- interstitial oxygen in amorphous indium gallium zinc oxide (In:Ga:Zn = 1:4:1), site hosting a peroxo group at defect charge 0, one O having Ga neighbors at 1.92 and 1.95 Å, its partner Ga at 2.03 Å and Zn at 2.06 Å: HSE06 (remark: a learned potential made the glass; not checked against measurements, and a related check on crystals missed; a single hole may be bound too weakly; one site in one model) effective correlation energy U -0.61 eV
- clean Ru(0001) surface, surface Ru atom (bonded to 9 Ru, and to O of the adsorbate; level with the adsorbate-free surface's top heavy atom) beside intact adsorbed butanal, surface coverage 0.99 nm⁻²: r²SCAN on r²SCAN+rVV10 geometries Bader charge of Ru (ground state) 0.16 e, Bader charge of Ru (with the core hole, counting its charge) -0.13 e
- a free-standing (111) film of 5 cation layers cut from polar orthorhombic (Pca21) ZrO2, polar axis c, at -1.5% biaxial strain, bare: one-shot HSE06 on r²SCAN+rVV10 orbitals and geometries (remark: not checked against measurements; includes the effect of the field from its faces' net charge) excess energy per surface area (mean of both faces, relative to the equally strained crystal) 1.188 J/m², energy relative to the bulk monoclinic (P21/c) phase without strain 407.6 meV per cation
- bilayer HfS$_{2}$ in the antiparallel AbC CbA configuration, under a normal load of 2 GPa, stacking sequence read from the bottom, uppercase = anion: optB86b-vdW (remark: not checked against measurements; sensitive to the choice of valence shells) energy (enthalpy) relative to AbC AcB stacking 122.60 meV per unit cell, interlayer spacing between the facing atomic planes 3.240 Å
- diamond cubic elemental silicon, complex formed by gold at a substitutional site and carbon at an interstitial site, charge 0, spin 3/2, about Cs symmetry, nucleus: Si with 3 Si at 2.34 to 2.35 Å and 1 Au at 2.49 Å, 5.06 Å from the atom with the most spin, mean of 2 alike: r²SCAN on HSE06 geometries (remark: a state with opposed spins is lower; the ground state is unsure; the isotropic part lacks core polarization) isotropic ²⁹Si hyperfine coupling a -45.0 MHz, axial ²⁹Si hyperfine coupling b (A∥ = a + 2b) -9.87 MHz
- gas-phase reaction AlCl3(NH3) → AlCl3 + NH3: a collision-limit estimate on r²SCAN-D4//PBE0-D3(BJ) (remark: not checked against measurements) log10 of an upper bound on the high-pressure rate constant in s⁻¹ (200 °C) -0.1, log10 of an upper bound on the high-pressure rate constant in s⁻¹ (300 °C) 2.9, log10 of an upper bound on the high-pressure rate constant in s⁻¹ (400 °C) 5.0
- breakdown of CH$_{3}$C(C)C already adsorbed on rhodium (111) into CH$_{3}$CC* and adsorbed C: rev-vdW-DF2 C-C distance in the transition state (breaking bond) 2.13 Å, magnitude of the transition state's imaginary frequency (rigid slab) 350 cm-1, net Bader charge on the adsorbate in the transition state -0.60 e, zero-point correction to the forward barrier -0.07 eV
- otherwise H-covered Si(110), reaction GeH3* → GeH* + H2(g) (elimination from an adsorbed fragment; the group's H leaves with one of its own H atoms) at two bonded surface atoms (Ge-GeH3 and Ge-H), 1.25 nm² cell: ωB97M-V//r²SCAN+rVV10 with a CCSD(T) cluster correction (remark: not checked against measurements; the surface rearranged as it relaxed) reaction energy (to the separated products) 1.58 eV, reaction energy (to the adsorbed products, before desorption) 1.47 eV, desorption energy of the gaseous product 0.11 eV
- Laves phase RbBi$_{2}$, cell and coordinates from the r²SCAN meta-GGA: HSE06 + Boltzmann transport with a constant mean free path (remark: the same calculation in r2SCAN missed its lab check; without dispersion, so weakly bound layers or chains may lie too far apart) apparent carrier density from the size of the mean Hall coefficient at 295 K 10.9 ×10²² cm⁻³, Hall mobility at 295 K per nm of mean free path 0.385 cm²/(V s)
- Yb-doped tetragonal (P42/nmc) Hf$_{0.5}$Zr$_{0.5}$O$_{2}$ with Yb on 12.5% of cation sites and compensating vacancies on 3.12% of O sites, relaxed lattice parameters and positions (zero stress), one Hf$_{14}$Zr$_{14}$Yb$_{4}$O$_{62}$ SQS, no configurational averaging: r²SCAN+rVV10 mean Bader charge of Yb 2.23 e, mean Bader charge of Hf 2.74 e, mean Bader charge of Zr 2.69 e, mean Bader charge of O -1.37 e
- H-elimination step cyclo[CCCH$_{2}$CHCCHCH$_{2}$CH]* → cyclo[CCCH$_{2}$CHCCCH$_{2}$CH]* + H* on an Ir(111) slab: rev-vdW-DF2 (remark: this method missed its lab check) activation barrier from the adsorbed reactant 0.61 eV
- methylated amorphous SiO2 (a model of SiOCH), with 2.8 Si-CH3 and 1.4 OH per nm², reaction [C2H3O2]* + MoO2Cl2 → Cl* + [C2H3O2]MoO2Cl at a full inhibitor layer of acetic acid (bound by AcOH + OH* → C2H3O2* + H2O; 0.7 per nm²), 1.45 nm² cell, gas at 10 Pa: transition-state theory on r²SCAN+rVV10 (remark: not checked against measurements; an unconfirmed saddle; one patch of a glass that a learned potential made; the slab may have a lower form; with estimated vibrations) log10 of the net rate per site in s⁻¹, ignoring competing reactions (250 °C) -8.4, log10 of the net rate per site in s⁻¹, ignoring competing reactions (400 °C) -6.6, log10 of the net rate per site in s⁻¹, ignoring competing reactions (550 °C) -5.4
- 4H-carborundum in P6$_{3}$mc, complex formed by a boron substitutional on carbon and a fluorine substitutional on carbon, 4H polytype, charge +1, spin 1/2, on the quasi-cubic site of C and the quasi-cubic site of C, about C1 symmetry, nucleus: F with 2 Si at 1.84 to 1.86 Å, part of the defect, 2.54 Å from the atom with the most spin: DD-PBE0 on HSE06 geometries (remark: this charge is never the stable one) isotropic ¹⁹F hyperfine coupling a 1507 MHz, axial ¹⁹F hyperfine coupling b (A∥ = a + 2b) 55.7 MHz, net spin on the atom (in its Voronoi cell) 0.113 electrons
- SiHI$_{3}$ on the Si-terminated (10-12) surface of TaSi$_{2}$: r²SCAN+rVV10//rev-vdW-DF2 (remark: the same calculation in rev-vdW-DF2 missed its lab check on binding energies) harmonic free energy of adsorption at 10 Pa (200 °C) 0.68 eV, harmonic free energy of adsorption at 10 Pa (300 °C) 0.94 eV, harmonic free energy of adsorption at 10 Pa (400 °C) 1.21 eV
- abstraction reaction GeH$_{4}$ + CH$_{3}$ → GeH$_{3}$ + CH$_{4}$ in the gas phase: PW6B95-D3(BJ)//ωB97X-D3(BJ) reaction enthalpy at 298 K -84.4 kJ/mol
- individual Pd atom on a free-standing 1H-MoS$_{2}$ membrane with a single-atom Mo vacancy: HSE06+rVV10 on r²SCAN+rVV10 geometries (remark: the same calculation in r2SCAN+rVV10 missed its lab check) binding energy (at its deepest site, against the free atom, positive if bound) 6.71 eV, energy relative to the free atom (at the transition state for passing through) -6.02 eV, energy relative to an adatom on the pristine sheet (at its deepest site) -4.55 eV, energy relative to an adatom on the pristine sheet (at the transition state for passing through) -3.86 eV
- first TS of Si-N bond scission by the OH⁻ ion in aqueous solution (Si(OH)$_{3}$-NH$_{2}$ cluster model of silicon nitride), 1 further explicit water, etchant at 1 mol/L, associative path; at this point: Si-O forms and H transfer: ωB97M-V/SMD//B3LYP-D4 Si-N Wiberg bond order (bond to the leaving group) 0.80, intrinsic atomic orbital charge on the central Si 1.85 e, intrinsic atomic orbital charge on the leaving N -1.06 e, Si-O Wiberg bond order (forming bond) 0.21
- reaction Si3H8* → SiH3SiH2SiH2* + H* on Si-terminated ZrSi2(021) (axes c < a < b): optB88-vdW//rev-vdW-DF2 (remark: the same calculation in rev-vdW-DF2 missed its lab check) energy of the transition state relative to the gas-phase reactant -0.58 eV
- hydroxylated β-Ga2O3(010), with 5.8 terminal OH and 5.8 bridging OH per nm², reaction OH* + CF3COOH → O2CCF3* + H2O (surface group's replacement), 1.37 nm² cell: RPBE//r²SCAN+rVV10 (remark: not checked against measurements) adsorption energy before reaction (negative if bound) -0.35 eV, reaction energy (from the separated reactants to the separated products) -0.17 eV, reaction energy (from the separated reactants to the separated products, at the best site found) -0.27 eV, reaction energy (from the separated reactants to the adsorbed products, before desorption) -0.29 eV, desorption energy of the gaseous product 0.12 eV
- rearranged form of amorphous InGaZnO4 with OH, after adsorbing 6.9 HCl per nm², removal of one surface atom as ZnCl2(g), 1.16 nm² cell: HSE06//r²SCAN+rVV10 (remark: not checked against measurements; a rebuilt layer, which a real surface needn't reach; an upper bound; one patch of a glass that a learned potential made) removal energy (at the easiest site found, with any ligands taken from the surface) 1.21 eV
- boron nitride in F-43m, intrinsic stacking fault on (111), image separation of 48 Å: TASK on r²SCAN geometries (remark: not checked against measurements) computed band gap without the fault 5.441 eV
- Mo(C$_{6}$H$_{6}$)$_{2}$(ads) on a-HfO$_{2}$, OH site density 6.7 /nm², molecular adsorption, coverage 0.84 nm⁻²: r²SCAN+rVV10 (remark: one small patch, and a learned potential made the glass) net Bader charge on the adsorbate 0.03 e, vacuum level shift on adsorption -0.13 eV
- the reaction RhCl* + H* → Rh* + HCl* on Al/Rh-terminated RhAl(110): r²SCAN+rVV10//rev-vdW-DF2 (remark: the same calculation in rev-vdW-DF2 missed its lab check) activation barrier from the separately adsorbed reactants 1.71 eV
- Cd-doped wurtzite ZnO with Cd on 25% of cation sites, (0001) thin film under +3% biaxial strain, one quasirandom Zn$_{36}$Cd$_{12}$O$_{48}$ supercell: r2SCAN (remark: not checked against measurements) longitudinal sound speed along c at open circuit 5.28 km/s
- bare NiAl(110) surface, C atom (in CH3Zn; bonded to 3 H and Zn) of reacted ZnMe2 (split into CH3Zn (on Al and Ni) and CH3 (on Al and Ni)), surface coverage 1.08 nm⁻²: r²SCAN on r²SCAN+rVV10 geometries (remark: other products may be lower; the hole is probably overscreened in this small cell) Bader charge of C (with the core hole, counting its charge) -1.17 e, adsorbate's gain of Bader electrons with the core hole (which overstates the charge transfer) 0.67
- the reaction Al(CH3)3* → Al(CH3)2* + CH3* on Al/Sc-terminated Al3Sc(111) precovered with 10.3 Sc per nm², 1.16 nm² cell: RPBE//rev-vdW-DF2 (remark: the barrier may be too high, as the path starts above the reactants' lowest state) energy of the transition state relative to the gas-phase reactant -1.01 eV, energy of the transition state less that on the clean surface, both relative to the gas -1.12 eV
- InAl7N8 in Cm, Cl on N's site, an ordered alloy, on the 2a site with 4 Al neighbours at a mean 1.94 Å: r²SCAN with HSE06 band edges (remark: a lower state may be missing; a further charge may be stable) highest stable charge 2 e, lowest stable charge 1 e
- gas-phase dissociation PtMe3 → PtMe2 + CH3: r²SCAN-D4//ωB97X-D3(BJ) (remark: not checked against measurements) bond dissociation energy at 0 K 1.29 eV
- initially bare RuAl(110), after adsorbing 16.0 N per nm², 1.00 nm² cell: r²SCAN+rVV10 (remark: a rebuilt layer, which a real surface needn't reach; from a provisional projection; r2SCAN+rVV10's magnetism here may be an artefact) mean N-Al ICOHP (added N bonded to 3 Al and 2 Ru, with at least one of those over 0.6 Å above it) -5.37 eV, mean N-Al bond order ICOBI (added N bonded to 3 Al and 2 Ru, with at least one of those over 0.6 Å above it) 0.55, mean N-Ru ICOHP (added N bonded to 3 Al and 2 Ru, with at least one of those over 0.6 Å above it) -2.29 eV, mean N-Ru bond order ICOBI (added N bonded to 3 Al and 2 Ru, with at least one of those over 0.6 Å above it) 0.37
- Au2Ga in Cmc21, r2SCAN structure, axes a < c < b: LAK + Boltzmann transport with a constant mean free path (remark: the same calculation in r2SCAN missed its lab check) ordinary weak-field Hall coefficient at 295 K (negative if electron-like) (field along a) -2.66 ×10⁻¹⁰ m³/C, ordinary weak-field Hall coefficient at 295 K (negative if electron-like) (field along b) 5.02 ×10⁻¹⁰ m³/C, ordinary weak-field Hall coefficient at 295 K (negative if electron-like) (field along c) 7.67 ×10⁻¹⁰ m³/C, ordinary weak-field Hall coefficient at 295 K (negative if electron-like) (averaged over directions) 3.34 ×10⁻¹⁰ m³/C
- copper (100) surface, bare before adsorption, with 11.8 × 10¹⁴ I atoms/cm² adsorbed, in-plane supercell area: 1.01 nm2: r²SCAN+rVV10 (remark: a rebuilt layer, which a real surface needn't reach; from a provisional projection) mean ICOHP of the intact back bonds to Cu before the modification (surface Cu bonded to 2 I of the added atoms) -0.89 eV, mean ICOHP of the intact back bonds to Cu after the modification (surface Cu bonded to 2 I of the added atoms) -0.82 eV
- amorphous Al$_{2}$O$_{3}$ on the (-201) surface of β-Ga$_{2}$O$_{3}$, O atom (bonded to 3 Al at 1.74 to 1.93 Å; 2.8 Å from the defect's centre; 3.5 Å into the amorphous Al2O3 from the interface) at an O vacancy (charge 0; 5.4 Å into the amorphous Al2O3 from the interface) in a stack: r²SCAN ΔSCF on HSE06 geometries (remark: atoms' shifts narrowly missed their lab check; one small model of the interface; the glass has partly ordered; includes this model's interface dipole) core-level O 1s binding-energy shift (relative to the mean line inside the β-Ga2O3 without the defect) -0.28 eV